DFT results

formula; symmetry; system; method; DOS within ~0.4 eV of E_F [states/eV per atom]
IrRh6Zn; P4/mmm; neutral Ir-on-Zn antisite, 32-atom cell; PBEsol; 1.069